Simulation summary

Formula	System	Method	Remark	Result
wurtzite-structure ZnO with an overall cation-site Mg fraction of 25% and the dopants filling adjacent cation layers along c in turn	stress-free conditions, Zn36Mg12O48 computational cell, 48 formula units reversing polarization by the lowest-barrier unconstrained path located	r²SCAN+rVV10	not checked against measurements	polarisation switching barrier 61.5 meV per formula unit
amorphous Ta2O5 with 4.7×10¹⁴ OH/cm²	reaction O-H* + MoO2Cl2 → O-MoOCl2(OH)* at a full inhibitor layer of aniline (bound by aniline + OH* → C6H6N* + H2O; 3.9 per nm²), less one molecule per cell,, A = 1.27 nm², P = 10 Pa	transition-state theory on HSE06-D3(BJ)//r²SCAN+rVV10	not checked against measurements; an unconfirmed saddle; one patch of a glass that a learned potential made; the product can fall back, so it assumes a further step that takes 1 s; the slab has a lower form; with estimated vibrations	log10 of the net turnover frequency in s⁻¹ at 250 °C, neglecting competing reactions -6.1; log10 of the net turnover frequency in s⁻¹ at 400 °C, neglecting competing reactions -7.8; log10 of the net turnover frequency in s⁻¹ at 550 °C, neglecting competing reactions -8.9
Ge(100)-(2×1) with coadsorbed OH and H (one pair per dimer, all OH along one edge of the dimer row)	band of the bend of OH bonded to Ge (the lower in wavenumber of 2 such; one mode per cell) at the reacting site after the step O-H* + HfCl4 → O-HfCl3* + HCl, cell area 1.3 nm²	r²SCAN+rVV10	the product may have lower forms	vibrational frequency in the harmonic approximation 914 cm⁻¹; harmonic vibrational frequency upon H-to-D isotopic substitution 681 cm⁻¹
substrate-free ZrO2 film 7 cation layers thick, cut parallel to the (100) plane of the antipolar Pbca crystal	indexing cell: 10.1 × 5.3 × 5.1 Å, adsorbates: none	LDA on r²SCAN+rVV10 geometries	not checked against measurements	surface energy γ (mean of both faces) 2.11 J m⁻²; excess energy over the monoclinic bulk crystal (space group P21/c) 530.7 meV per cation; E(parent bulk) − E(monoclinic P21/c bulk) 26.4 meV per cation; absolute vacuum-level difference between the two surfaces 0.12 eV
CCHCHCHCC adsorbed on Si-terminated TiSi(210) (axes b < c < a)	-	rev-vdW-DF2	-	minimum adsorbate–surface C–Ti distance 1.98 Å; minimum adsorbate–surface C–Si distance 1.82 Å; r_max(C–C), adsorbate-internal bonds 1.42 Å; longest C-H bond length in the adsorbate 1.10 Å
one Sb atom on a perfect, vacancy-free 1T-HfS2 ML sheet (freestanding)	-	rev-vdW-DF2 on r²SCAN+rVV10 geometries	the same calculation in r2SCAN+rVV10 missed its lab check; may not be converged	E_sheet + E_free atom − E_sheet+atom at the most stable site 0.80 eV; saddle-point energy for permeation relative to the free atom 2.54 eV
amorphous In-Ga-Zn oxide (In:Ga:Zn = 1:1:2)	O atom (bonded to 1 In and 2 Ga; 2.67 Å from the defect) at an O vacancy holding one H (charge -1; as H on metal; the missing O was bonded to 2 Ga and 1 Zn; nearest metals In at 1.8 Å, Zn at 2.1 Å, Ga at 2.7 Å, In at 3.0 Å and Ga at 3.1 Å)	r2SCAN	not checked against measurements; a learned potential made the glass; it may ionize in a larger cell; metals trap two of the electrons, and in HSE06 such forms are almost never as stable as charge +1; without the cell's charged background, about 0.2 eV higher per unit of positive charge; with the core hole its sign may differ	O 1s binding energy shift in the initial-state approximation, relative to the O mean in the pristine film -0.19 eV; O 1s binding energy shift in the initial-state approximation, relative to the same atom without the defect 0.10 eV
gas-phase ion-pair formation e⁻ + SiCl(NMe2)2 → SiCl(NMe2)⁺ + NMe2⁻ + e⁻	-	PBE0-D3(BJ)//ωB97X-D3(BJ)	not checked against measurements	0 K thermochemical threshold energy 10.02 eV